When a neutral missing Ti atom (v_Ti) (5-fold site) in Zr5Ti5Ge6 [Amm2] (32-atom host supercell) is calculated with hybrid DFT (HSE06), the D(E) averaged from about 0.4 eV below to about 0.4 eV above EF is 0.404 states/eV per atom. We ran WC on AgCu2Zn3 [P4/mmm] (remark: without LO-TO splitting) and found that its highest Γ-point phonon frequency is 245 cm-1. We ran hybrid DFT (HSE06) on a (110)-oriented NbRu5Al4 surface [P4/mmm] (film thickness 4.3 Å) (remark: doubtful: it includes the strain energy of another functional's geometry) and found that its surface formation energy is 2.66 J/m2. We ran DFT (r2SCAN) on Cu-site Fe (Fe_Cu) in 2H β-CuCNS (site fraction 1/8) and found that its substitution energy is 0.62 eV. When Pb substituting for Sn in Cu2HgSnTe4 [I-42m] (1 in 4) is calculated with DFT (LDA) (remark: doubtful: it includes the strain energy of another functional's geometry), the substitution energy is 0.40 eV. We ran DFT-PBEsol on a (11-20)-oriented CsMnVCl6 surface [P312] (film thickness 6.3 Å) and found that its largest atomic spin magnetic moment is 4.223 μB. We ran DFT-PBEsol on MgHfBi [P4/nmm] and found that its single-crystal elastic constant C33 is 135.9 GPa, its single-crystal elastic constant C44 is 24.66 GPa, its νH is 0.281, its polycrystalline longitudinal elastic wave velocity vl is 3.466 km/s, its transverse wave speed cT in a polycrystalline solid is 1.911 km/s and its Debye temperature derived from elastic moduli is 221.6 K. We ran DFT-PBEsol on NdH2O2Cl [P21/m] and found that its calculated widest DOS gap near the Fermi level EF is 0.367 eV and its calculated energy of the lowest unoccupied state relative to the highest occupied state is 0.367 eV. We ran r²SCAN-L on Sr-site La (La_Sr) in SrRh2As2 [P21/c] (site fraction 1/8) (remark: doubtful: it includes the strain energy of another functional's geometry) and found that its substitution energy is -0.34 eV. We ran mBEEF on S substituting for Sb in a sheet of SbSeO (1 in 10) and found that its total spin magnetic moment of the cell is 1 μB and its largest atomic spin magnetic moment is 0.307 μB. We ran HSEsol on a neutral C vacancy (site 4 of 5) in Hf2Zr2MoC5 [R3m] (30-atom cell) and found that its D(E) averaged from about 0.4 eV below to about 0.4 eV above EF is 0.170 states/eV per atom. When neutral antisite W on the Br sublattice (site 1 of 2) in Cs2WClBr5 [I4mm, tetragonal] (36-atom simulation cell) is calculated with DFT (r2SCAN), the average outward movement of the atoms coordinating the defect site is -1.634 Å and the largest displacement of a host atom is 1.634 Å. We ran MACE-MPA-0 (machine-learned potential) on neutral Mg on the In site (Mg_In) (site 2 of 2) in MgIn2SnO6 [R3] (40-atom cell, chemical potentials of the pure elements) and found that its formation energy E_f is -1.45 eV. We ran hybrid DFT (HSE06) on In-site Te (Te_In) in rhombohedral indium sesquioxide (site fraction 1/16) and found that its calculated widest DOS gap near the Fermi level EF is 1.628 eV and its calculated energy of the lowest unoccupied state relative to the highest occupied state is 0.000 eV. When undoped In2O3 (corundum type, R-3c) is measured, the band gap is 3.0 eV (approximate). We ran DFT (LDA) on a (110)-oriented Hf2Nb2Zn surface [I4/mmm] (film thickness 9.4 Å) and found that its vacuum work function is 4.64 eV. When a (10-10)-oriented Sc4RuZnGa2 surface [R-3m] (film thickness 4.0 Å) is calculated with DFT (r2SCAN), the surface formation energy is 1.59 J/m2. When Sc6PtTe2 [P-62m] is calculated with PET-MAD-S 1.6 (machine-learned potential), the lowest ω_opt(Γ) (< 0 if imaginary) is 62.34 cm-1. When an ultrathin sheet of TaCoTe5 [Cmcm] (2L) is calculated with DFT-PBEsol, the vacuum work function is 4.97 eV. We ran r²SCAN+rVV10 on O-site N (N_O) in Li8NbO6 [R-3] (x_N = 8.33%) and found that its D(E) averaged from about 0.4 eV below to about 0.4 eV above EF is 0.275 states/eV per atom. We ran DFT (LDA) on an ultrathin sheet of TaSn2S6 [C2/m] (2L) and found that its D(E) averaged from about 0.2 eV below to about 0.2 eV above EF is 0.186 states/eV per atom. When the neutral F interstitial (F_i) in HfTiSe4 [Imma] (24-atom host supercell) is calculated with DFT-PBEsol (remark: doubtful), the total spin magnetic moment of the cell is 0.384 μB and the largest atomic spin magnetic moment is 0.088 μB. We ran BEEF-vdW on Ti5Zn2Al [I4/mmm] and found that its D(E) averaged from about 0.4 eV below to about 0.4 eV above EF is 1.060 states/eV per atom. We ran DFT (r2SCAN) on a neutral Co vacancy (site 1 of 2) in Mn4RhCo3 [I4/mmm] (32-atom cell) and found that its D(E) averaged from about 0.4 eV below to about 0.4 eV above EF is 0.751 states/eV per atom, its spin polarisation in the vicinity of the Fermi level is 52.97 %, its total spin magnetic moment of the cell is 66.54 μB and its largest atomic spin magnetic moment is 3.468 μB. We ran DFT (r2SCAN) on a (0001)-oriented CrPt3 surface [P63/mmc] (film thickness 11.2 Å) and found that its D(E) averaged from about 0.2 eV below to about 0.2 eV above EF is 1.280 states/eV per atom, its spin polarisation in the vicinity of the Fermi level is 44.52 % and its largest atomic spin magnetic moment is 3.606 μB. When Ca2LaRh [Cmcm] is calculated with DFT (r2SCAN), the D(E) averaged from about 0.4 eV below to about 0.4 eV above EF is 0.727 states/eV per atom. We ran DFT-PBEsol on N-site As (As_N) in Ca3ZnN [Pm-3m] (site fraction 1/8) and found that its D(E) averaged from about 0.4 eV below to about 0.4 eV above EF is 0.679 states/eV per atom. We ran SevenNet-l3i5 (machine-learned potential) on Np4SO3 [Pm-3m] and found that its transverse wave speed cT in a polycrystalline solid is 1.586 km/s and its Debye temperature derived from elastic moduli is 204.1 K. When Pt-site Bi (Bi_Pt) (site 3 of 3) in VPt3Se5Te3 [P3m1] (site fraction 1/9) is calculated with r²SCAN+D3(BJ), the substitution energy is 1.65 eV. When neutral Cu on the Pd site (Cu_Pd) in NbPdCu4 [F-43m] (24-atom host supercell) is calculated with rVV10, the D(E) averaged from about 0.4 eV below to about 0.4 eV above EF is 0.552 states/eV per atom. We ran DFT (r2SCAN) on FeCo3Ga2 [P4/mmm] (remark: doubtful) and found that its E_f is -0.22 eV/atom. When the (100) surface of CdHgSSe [Pmn21] (4.2 Å film) is calculated with DFT-PBEsol, the surface formation energy is 0.22 J/m2. When an ultrathin sheet of GeSiS3 [P21/c] (1L) is calculated with HISS, the conduction band minimum below the vacuum level is 3.06 eV.